Q: What does r2SCAN give for SrTa2Ir2 in I4/mmm (wavelength: 633, thickness: 10)?
A: The CIELAB yellow-blue coordinate b* is -2, the chroma C* is 4, the flat-surface absorptance averaged over the solar spectrum is 51 %, the visible light transmission (VLT) at 10 nm film thickness is 33 %, the width of the hyperbolic energy window is 0.00 eV and the reflectance contrast between polarisations at 633 nm is 17 points.